DFT results

Crystal & Case & Method & Remark & ¹⁷O quadrupolar coupling constant C_Q [MHz] \\
\hline
amorphous InGaZnO$_{4}$ & O atom (bonded to 1 In and 3 Zn; 3.48 Å from the defect) at an O vacancy holding one H (charge -1; as H on metal; the missing O was bonded to 1 Ga and 2 Zn; nearest metals Zn at 1.9 Å, Ga at 2.0 Å, Zn at 2.1 Å, Ga at 2.6 Å and Zn at 2.9 Å) & HSE06 on r2SCAN geometries & such values missed their lab check; a learned potential made the glass; metals trap two of the electrons, and in HSE06 such forms are almost never as stable as charge +1; includes a lasting rearrangement of the glass; the sign means little, as η is near 1 & 3.43 \\